Computed values

At the GGA-PBEsol level, P1 Sr1 Y2 in R-3m, no. 166 (in the CaY2P lattice) shows a resistivity ρ at 300 K of 62.8 uOhm cm.
According to GGA-PBEsol, Hf2Zr2CN3 in P-3m1 has a resistivity ρ at 300 K of 19.2 uOhm cm.
According to r²SCAN, Cu1 Ni1 Sb2 in P-3m1, no. 164 has a resistivity ρ at 300 K of 9.2 uOhm cm.
At the r²SCAN level, Hf1 P2 Pd2 in P-3m1, no. 164 shows a resistivity ρ at 300 K of 25.1 uOhm cm.
According to r²SCAN, Pd4 Ti1 in I4/m, no. 87 has a resistivity ρ at 300 K of 76.3 uOhm cm.
According to r²SCAN, Mo1 Pd1 V2 in P4/nmm, no. 129 has a resistivity ρ at 300 K of 22.0 uOhm cm.
According to GGA-PBEsol, Pt3 Rh1 in P4/mmm, no. 123 has a resistivity ρ at 300 K of 9.7 uOhm cm.
At the r²SCAN level, La1 Pt1 Zn2 in R3m, no. 160 shows a resistivity ρ at 300 K of 43.4 uOhm cm.
At the r²SCAN level, Ta1 W1 in Fd-3m, no. 227 (in the WMo lattice) shows a resistivity ρ at 300 K of 5.5 uOhm cm.
According to GGA-PBEsol, Cu1 Ru5 in P-62m, no. 189 (in the Ru5Pt lattice) has a resistivity ρ at 300 K of 30.5 uOhm cm.
According to r²SCAN, Cu2 Ir1 Ni1 in P4mm, no. 99 has a resistivity ρ at 300 K of 18.5 uOhm cm.
According to GGA-PBEsol, Ga1 Mo1 Sb1 in I4mm, no. 107 (in the MoAlSb lattice) (remark: doubtful) has a resistivity ρ at 300 K of 38.0 uOhm cm.